{"formula": "[Mn(C3H2O4)(OH)(H2O)4]⁻ in aqueous solution", "case": "octahedral, sextet, ligand bound by 1 carboxyl O; ligand, in any protonation state: malonate", "xc": "B3LYP-D4/C-PCM with 12 explicit outer waters", "avg. d(Mn–O_carboxyl) [Å]": 2.234, "average Mn–OH bond length [Å]": 2.093, "mean bond length ⟨Mn–O_w⟩ [Å]": 2.268, "number of H-bonds donated to outer-shell waters": 6, "hydrogen-bond number N_HB (donor: outer waters, acceptor: solute)": 10}